With PBEsol, we obtain for PbGe$_2$Si$_5$ in No. 8 a heat of formation of 0.15 eV/atom.